Compound, Space group, Case, Theory, Remark, Result
ordered AlP0.2Sb0.8(100) surface, I-4, 19.0-Å-thick slab, PBEsol, -, mean nearest-neighbor separation 2.529 Å; film thickness measured between the outermost atomic centers 18.28 Å; minimum atomic pair distance r_min 2.380 Å
lead cadmium selenide (Pb2CdSe3), P-3m1, "(10-10)-oriented surface, 3.6-Å-thick slab", HSE06, -, mean nearest-neighbor separation 2.706 Å; film thickness measured between the outermost atomic centers 2.446 Å; minimum atomic pair distance r_min 2.648 Å
barium lanthanum telluride (BaLaTe2), R-3m, "(11-20)-oriented surface, 11.6-Å-thick slab", r2SCAN, -, mean nearest-neighbor separation 3.241 Å; film thickness measured between the outermost atomic centers 9.537 Å; minimum atomic pair distance r_min 3.082 Å
HfTiSi4, F222, "(110) surface, 6.3 Å film", PBEsol, -, mean nearest-neighbor separation 2.486 Å; film thickness measured between the outermost atomic centers 5.616 Å; minimum atomic pair distance r_min 2.420 Å
barium manganese iridium arsenide (BaMnIrAs2), I-4m2, "(100)-oriented surface, 7.9-Å-thick slab", r2SCAN, not the ground state, mean nearest-neighbor separation 2.607 Å; film thickness measured between the outermost atomic centers 6.552 Å; minimum atomic pair distance r_min 2.361 Å
nickel selenide (NiSe), R-3m, "sheet, 2L", r²SCAN+D3(BJ), -, mean nearest-neighbor separation 2.302 Å; z_max − z_min of the atomic positions 9.220 Å; average layer-to-layer distance 6.022 Å
PtAg5, P-62m, "(10-10) surface, 4.3 Å film", r2SCAN, -, mean nearest-neighbor separation 2.767 Å; film thickness measured between the outermost atomic centers 2.751 Å; minimum atomic pair distance r_min 2.732 Å
HfTiSSe3, Pm, "sheet, 3 layers", r²SCAN+D3(BJ), -, mean nearest-neighbor separation 2.522 Å; z_max − z_min of the atomic positions 15.30 Å; average layer-to-layer distance 6.066 Å
Ni-Cu compound NiCu5, C2/m, "(100)-oriented surface, 3.8-Å-thick slab", r2SCAN, -, mean nearest-neighbor separation 2.428 Å; film thickness measured between the outermost atomic centers 2.400 Å; minimum atomic pair distance r_min 2.400 Å
lanthanum bismuth antimonide (LaBi2Sb2), Cmcm, "(001)-oriented surface, 4.7-Å-thick slab", PBEsol, -, mean nearest-neighbor separation 3.115 Å; film thickness measured between the outermost atomic centers 2.306 Å; minimum atomic pair distance r_min 3.098 Å
Rh-Ni-Cu compound RhNiCu4, P4/mmm, "(110)-oriented surface, 7.3-Å-thick slab", PBEsol, -, mean nearest-neighbor separation 2.457 Å; film thickness measured between the outermost atomic centers 5.529 Å; minimum atomic pair distance r_min 2.389 Å
potassium lithium indium arsenide (K2LiInAs2), Cmce, "(010)-oriented surface, 7.8-Å-thick slab", HSE06, -, mean nearest-neighbor separation 2.951 Å; film thickness measured between the outermost atomic centers 5.499 Å; minimum atomic pair distance r_min 2.710 Å
zirconium carbide (Zr2C), R-3m, "(11-20)-oriented surface, 8.3-Å-thick slab", r2SCAN, -, mean nearest-neighbor separation 2.216 Å; film thickness measured between the outermost atomic centers 6.625 Å; minimum atomic pair distance r_min 2.147 Å
lithium cadmium iodide (LiCdI3), C2/m, "sheet, 1-layer slab", HSE06+D3, -, mean nearest-neighbor separation 2.806 Å; z_max − z_min of the atomic positions 10.14 Å; a-axis lattice constant 4.323 Å; unit-cell parameter b 14.58 Å
SnPtSe4, C2/m, "sheet, 2 layers", r²SCAN+rVV10, -, mean nearest-neighbor separation 2.552 Å; z_max − z_min of the atomic positions 8.970 Å; average layer-to-layer distance 5.958 Å
V-Fe-Ga compound V4Fe5Ga, P4/mmm, "(101)-oriented surface, 8.4-Å-thick slab", r2SCAN, doubtful, mean nearest-neighbor separation 2.491 Å; film thickness measured between the outermost atomic centers 8.060 Å; minimum atomic pair distance r_min 2.381 Å